Calculated properties

r²SCAN gives an O atom (bonded to 3 Ga; 2.77 Å from the defect) at an O vacancy holding two H (charge +2; as one H on metal and a hydroxyl; the missing O was bonded to 1 In and 2 Ga; nearest metals Ga at 1.8 Å, Ga at 1.9 Å, In at 2.5 Å, Ga at 3.2 Å and Ga at 3.6 Å) in amorphous InGaO_x (In/Ga = 1/5) (remark: such values missed their lab check; a learned potential made the glass) a ¹⁷O QCC (C_Q) of 5.62 MHz and an EFG asymmetry parameter η of 0.64.
r²SCAN gives an O atom (bonded to 2 In and 2 Zn; 2.86 Å from the defect) at an O vacancy (charge +2; the missing O was bonded to 2 In and 1 Zn; nearest metals Zn at 2.4 Å, Zn at 2.6 Å, In at 2.7 Å, In at 3.0 Å and In at 3.1 Å) in amorphous InGaZnO_x (In/Ga/Zn molar ratio 2/1/3) (remark: such values missed their lab check; a learned potential made the glass) a ¹⁷O QCC (C_Q) of 3.46 MHz and an EFG asymmetry parameter η of 0.19.
r²SCAN gives an O atom (bonded to 1 Ga and 2 Zn; 3.53 Å from the defect) at interstitial H (charge -1; as H on metal; nearest metals Zn at 1.6 Å, Zn at 1.8 Å, Ga at 3.1 Å, Ga at 3.2 Å and Zn at 3.3 Å) in amorphous GaZnO_x (Ga/Zn = 1/1) (remark: such values missed their lab check; a learned potential made the glass; usually not the lowest form at this charge) a ¹⁷O QCC (C_Q) of 4.93 MHz and an EFG asymmetry parameter η of 0.62.
LAK on r2SCAN geometries predicts that an O atom (bonded to 1 In and 3 Ga at 1.85 to 2.50 Å) in amorphous InGaO_x (In/Ga = 1/2) (pristine, quenched model 3) (remark: such values missed their lab check; a learned potential made the glass; the sign means little, as η is near 1) has a ¹⁷O QCC (C_Q) of -2.54 MHz.
LAK on r2SCAN geometries predicts that an O atom (bonded to 2 In and 1 Ga; 3.59 Å from the defect) at an O vacancy (charge +2; the missing O was bonded to 1 In and 2 Ga; nearest metals Ga at 1.9 Å, Ga at 2.1 Å, In at 2.1 Å, In at 3.3 Å and Ga at 3.5 Å) in amorphous InGaZnO_x (In/Ga/Zn molar ratio 3/2/1) (remark: such values missed their lab check; a learned potential made the glass; includes a lasting rearrangement of the glass; the sign means little, as η is near 1) has a ¹⁷O QCC (C_Q) of -3.85 MHz.
HSE06 on r2SCAN geometries gives an O atom (bonded to 4 In; to 3 In without the defect; 3.81 Å from the defect) at an O vacancy (charge 0; the missing O was bonded to 4 In; nearest metals In at 1.7 Å, In at 1.9 Å, In at 2.3 Å, In at 2.4 Å and Ga at 3.5 Å) in amorphous In-Ga oxide (In:Ga = 2:1) (remark: such values missed their lab check; a learned potential made the glass; it may ionize in a larger cell) a ¹⁷O QCC (C_Q) of 3.80 MHz.
HSE06 on r2SCAN geometries predicts that an O atom (bonded to 4 In; 2.65 Å from the defect) at interstitial H (charge +1; as a hydroxyl; nearest metals In at 2.4 Å, In at 2.6 Å, In at 2.7 Å, In at 2.9 Å and In at 3.0 Å) in In$_2$O$_3$ (amorphous) (remark: such values missed their lab check; a learned potential made the glass) has a ¹⁷O QCC (C_Q) of -2.17 MHz.
LAK on r2SCAN geometries predicts that an O atom (bonded to 1 In and 3 Zn; 3.01 Å from the defect) at an O vacancy (charge +2; the missing O was bonded to 4 Zn; nearest metals Zn at 1.7 Å, Zn at 2.4 Å, Zn at 2.7 Å, Zn at 2.9 Å and In at 3.1 Å) in amorphous InZnO_x (In/Zn = 1/5) (remark: such values missed their lab check; a learned potential made the glass; includes a lasting rearrangement of the glass; the sign means little, as η is near 1) has a ¹⁷O QCC (C_Q) of -2.52 MHz.
r²SCAN gives an O atom (bonded to 1 In, 1 Ga and 2 Zn; 3.83 Å from the defect) at interstitial H (charge -1; as a hydroxyl; nearest metals Ga at 2.4 Å, Ga at 2.4 Å, Zn at 2.6 Å, Ga at 3.2 Å and Ga at 3.3 Å) in InGaZnO$_4$ (amorphous, quench rate = 3 K/ps) (remark: such values missed their lab check; a learned potential made the glass; it may ionize in a larger cell; metals trap two of the electrons, and in HSE06 such forms are almost never as stable as charge +1; the sign means little, as η is near 1) a ¹⁷O QCC (C_Q) of -1.50 MHz and an EFG asymmetry parameter η of 0.96.
r2SCAN with semicore states predicts that an O atom (bonded to 2 Ga at 1.81 to 1.85 Å) in amorphous In-Ga oxide (In:Ga = 3:1) (defect-free, quenched sample 6) (remark: such values missed their lab check; a learned potential made the glass) has a ¹⁷O QCC (C_Q) of -4.09 MHz.
r2SCAN with semicore states gives an O atom (bonded to 1 In and 2 Ga at 1.86 to 2.27 Å) in amorphous InGaZnO_x (In/Ga/Zn molar ratio 2/3/1) (pristine, quenched model 5) (remark: such values missed their lab check; a learned potential made the glass) a ¹⁷O QCC (C_Q) of 5.74 MHz.
LAK on r2SCAN geometries predicts that an O atom (bonded to 2 Ga and 1 Zn; 3.07 Å from the defect) at an O vacancy (charge 0; the missing O was bonded to 3 Ga; nearest metals Ga at 2.2 Å, Ga at 2.3 Å, Ga at 2.3 Å, Zn at 2.8 Å and Ga at 3.1 Å) in amorphous InGaZnO_x (In/Ga/Zn molar ratio 1/4/1) (remark: such values missed their lab check; a learned potential made the glass; includes a lasting rearrangement of the glass) has a ¹⁷O QCC (C_Q) of 4.53 MHz.
r²SCAN gives an O atom (bonded to 2 In and 1 Ga; 2.25 Å from the defect) at an O vacancy holding two H (charge +2; as one H on metal and a hydroxyl; the missing O was bonded to 2 In, 1 Ga and 1 Zn; nearest metals In at 2.2 Å, Zn at 2.2 Å, In at 2.3 Å, Ga at 2.3 Å and In at 3.4 Å) in amorphous In-Ga-Zn oxide (In:Ga:Zn = 5:1:3) (remark: such values missed their lab check; a learned potential made the glass) a ¹⁷O QCC (C_Q) of 4.83 MHz and an EFG asymmetry parameter η of 0.85.
LAK on r2SCAN geometries predicts that an O atom (bonded to 3 In and 1 Zn; 3.98 Å from the defect) at interstitial H (charge +1; as a hydroxyl; nearest metals Zn at 2.4 Å, In at 2.6 Å, In at 2.7 Å, In at 2.8 Å and In at 3.4 Å) in amorphous InGaZnO_x (In/Ga/Zn molar ratio 3/1/1) (remark: such values missed their lab check; a learned potential made the glass) has a ¹⁷O QCC (C_Q) of -1.89 MHz.
LAK on r2SCAN geometries predicts that an O atom (bonded to 1 In and 3 Zn; 3.54 Å from the defect) at interstitial H (charge +1; as a hydroxyl; nearest metals Zn at 2.4 Å, Zn at 2.5 Å, Zn at 2.6 Å, Zn at 2.7 Å and In at 2.7 Å) in amorphous InZnO_x (In/Zn = 1/2) (remark: such values missed their lab check; a learned potential made the glass) has a ¹⁷O QCC (C_Q) of -1.40 MHz.
r2SCAN with semicore states gives an O atom (bonded to 2 Ga and 1 Zn at 1.82 to 2.20 Å) in amorphous GaZnO_x (Ga/Zn = 5/1) (pristine, quenched model 4) (remark: such values missed their lab check; a learned potential made the glass) a ¹⁷O QCC (C_Q) of 4.19 MHz.
HSE06 on r2SCAN geometries predicts that an O atom (bonded to 2 In and 1 Zn; 3.30 Å from the defect) at interstitial H (charge -1; as H on metal; nearest metals In at 1.9 Å, In at 2.0 Å, In at 2.8 Å, Zn at 3.0 Å and In at 3.2 Å) in amorphous InZnO_x (In/Zn = 5/1) (remark: such values missed their lab check; a learned potential made the glass; usually not the lowest form at this charge; includes a lasting rearrangement of the glass) has a ¹⁷O QCC (C_Q) of 6.63 MHz.
r2SCAN with semicore states gives an O atom (bonded to 3 In at 2.12 to 2.18 Å) in amorphous InZnO_x (In/Zn = 2/1) (pristine, quenched model 5) (remark: such values missed their lab check; a learned potential made the glass) a ¹⁷O QCC (C_Q) of 2.99 MHz.
HSE06 on r2SCAN geometries gives an O atom (bonded to 2 Ga and 1 Zn; 3.46 Å from the defect) at interstitial H (charge -1; as H on metal; nearest metals Ga at 1.6 Å, Zn at 1.8 Å, Ga at 2.9 Å, Ga at 3.2 Å and Zn at 3.2 Å) in amorphous GaZnO_x (Ga/Zn = 2/1) (remark: such values missed their lab check; a learned potential made the glass; usually not the lowest form at this charge) a ¹⁷O QCC (C_Q) of 5.34 MHz.
r²SCAN gives an O atom (bonded to 1 Ga and 3 Zn; 3.19 Å from the defect) at an O vacancy (charge +2; the missing O was bonded to 2 Ga and 1 Zn; nearest metals Ga at 1.8 Å, Zn at 1.9 Å, Ga at 2.7 Å, In at 3.1 Å and Zn at 3.1 Å) in amorphous In-Ga-Zn oxide (In:Ga:Zn = 1:3:6) (remark: such values missed their lab check; a learned potential made the glass; the sign means little, as η is near 1) a ¹⁷O QCC (C_Q) of -4.53 MHz and an EFG asymmetry parameter η of 0.95.
LAK on r2SCAN geometries gives an O atom (bonded to 1 Ga and 3 Zn; 2.65 Å from the defect) at an O vacancy with one H 2.7 Å away (charge -1; as H on metal; the missing O was bonded to 2 In and 2 Zn; the metals nearest to the vacant site are In at 1.7 Å, Zn at 1.9 Å, In at 2.0 Å, Zn at 2.7 Å and Ga at 3.6 Å) in amorphous InGaZnO_x (In/Ga/Zn molar ratio 5/1/6) (remark: such values missed their lab check; a learned potential made the glass; it may ionize in a larger cell; metals trap two of the electrons, and in HSE06 such forms are almost never as stable as charge +1) a ¹⁷O QCC (C_Q) of -2.56 MHz.
r2SCAN with semicore states predicts that an O atom (bonded to 3 Ga at 1.86 to 1.92 Å) in amorphous Ga-Zn oxide (Ga:Zn = 1:5) (defect-free, quenched sample 3) (remark: such values missed their lab check; a learned potential made the glass) has a ¹⁷O QCC (C_Q) of 6.22 MHz.